DFT results

According to r²SCAN+rVV10, H2 adsorbed on a full inhibitor layer of butanoic acid (bound by nPrCOOH → C4H7O2* + ½ H2; 6.3 per nm²) on bare Ru(0001) (1.57 nm² cell) has a shortest distance from the molecule's H to the surface's Ru of 1.77 Å, an elongation of the molecule's most stretched H-H bond on adsorption of 14 % and a net Bader charge of the adsorbed molecule of 0.03 e.